According to LAK, trigonal SrAl2H2 (P-3m1, no. 164) (r2SCAN structure) (remark: its Fermi surface is small, so slight doping could change this greatly) has a G/A (ballistic) across (0001) of 0.0354 ×10¹⁵ S/m², a G/A (ballistic) across (10-10) of 0.0434 ×10¹⁵ S/m², a G/A (ballistic) across (11-20) of 0.0433 ×10¹⁵ S/m² and a G/A (ballistic) across (10-11) of 0.0407 ×10¹⁵ S/m².
According to DFT-r2SCAN, rhombohedral LuAu3Al7 (R-3c, no. 167) (r2SCAN structure) has a G/A (ballistic) across (0001) of 0.184 ×10¹⁵ S/m², a G/A (ballistic) across (10-10) of 0.312 ×10¹⁵ S/m², a G/A (ballistic) across (11-20) of 0.304 ×10¹⁵ S/m² and a G/A (ballistic) across (10-11) of 0.296 ×10¹⁵ S/m².